InGaZnO4 [P2/m], Zn on Ga's site, Ga and Zn ordered in rows, charge +1, spin 1, about Cs symmetry, nucleus: Ga with 5 O at 1.85 to 2.15 Å, 1.93 Å from the atom with the most spin, mean of 2 alike by DFT-HSE06 (remark: the sign means little, as η is near 1) → ⁶⁹Ga nuclear quadrupole coupling eQV_zz/h 18.3 MHz, nuclear quadrupole coupling asymmetry η 0.97
β-Ga2O3 [C2/m], interstitial O, charge -1, spin 1/2, about Ci symmetry, nucleus: Ga with 5 O at 1.86 to 2.00 Å, 2.0 Å from the atom with the most spin, mean of 2 alike by r2SCAN on HSE06 geometries (remark: this charge is never the stable one) → ⁶⁹Ga nuclear quadrupole coupling eQV_zz/h -17.8 MHz, atomic spin population (Voronoi partitioning) -0.009 electrons
wurtzite GaN [P63mc], vacancy of Ga, charge -1, spin 1, about Cs symmetry, nucleus: Ga with 4 N at 1.92 to 1.95 Å, 1.92 Å from the atom with the most spin, mean of 4 alike by DFT-HSE06 → ⁶⁹Ga nuclear quadrupole coupling eQV_zz/h 12.2 MHz, nuclear quadrupole coupling asymmetry η 0.27, atomic spin population (Voronoi partitioning) -0.005 electrons, l = 0 projected spin population in the atom's PAW sphere -0.006 electrons, local p-channel spin population (PAW-sphere projection) -0.011 electrons, atomic d spin population ρd (PAW sphere) 0.009 electrons
beta-Si3N4 [P63/m], Ga on Si's site, charge 0, spin 1/2, about Cs symmetry, nucleus: Ga with 4 N at 1.85 to 1.95 Å, part of the defect, 1.95 Å from the atom with the most spin by DFT-HSE06 → ⁶⁹Ga nuclear quadrupole coupling eQV_zz/h 26.1 MHz, nuclear quadrupole coupling asymmetry η 0.32, atomic spin population (Voronoi partitioning) -0.005 electrons, l = 0 projected spin population in the atom's PAW sphere -0.003 electrons, local p-channel spin population (PAW-sphere projection) -0.009 electrons, atomic d spin population ρd (PAW sphere) 0.005 electrons